Simulation summary

formula; space group; system; functional; remark; result
Co6InGa3Al2; Cm; -; MS0; doubtful: it includes the strain energy of another functional's geometry; ΔEf -0.33 eV/atom
RbLi2AsCl6; R-3; -; mBEEF; doubtful; reciprocal of the direction-averaged inverse hole effective mass 5.226 m_0
C10H6Br2AgAt4N2; P-1; at 1 GPa; MS1; doubtful: the average over energy may be far from the value at the Fermi level itself, and can even change the other way; DOS near EF (about ±0.4 eV) 0.128 states/eV per atom
Cd2RhAl3; R-3m; at 10 GPa; HSE06; -; B0 146 GPa
In4SiO8; C2/m; on the lattice of Y4SiO8; PBEsol; -; average electron effective mass 0.22 m_0
FePtPdNi; P2/m; -; PBEsol; -; net spin moment 1.08 μB/atom
RhCu5Ir3; Imm2; -; PBEsol; -; mean atomic volume 12.7 Å^3/atom
C3ClN; P21/m; at 1.5 GPa; LDA; -; calculated minimum vertical band gap 3.604 eV
CuAuSn8; C222; +1.6% biaxial strain in the (010) plane, other dimensions held; r2SCAN; -; "strain energy per atom 4.933 meV atom⁻¹; average in-plane stress (tensile positive) 1.952 GPa"
Hf2ZrTiSi4; Pm; -; r2SCAN; -; "a 5.200 Å; cell length b 3.742 Å; cell length c 6.822 Å; mass per unit volume 7.612 g/cm3; mean NN distance 2.556 Å; cell angle beta (conventional cell) 90.56 °"
Sr2Ca4SeTe5; C2/m; -; HSE06; -; mean atomic volume 33.0 Å^3/atom
ZrMoSi; Pnma; -2% biaxial strain in the (100) plane; PBEsol; -; mean atomic volume 16.1 Å^3/atom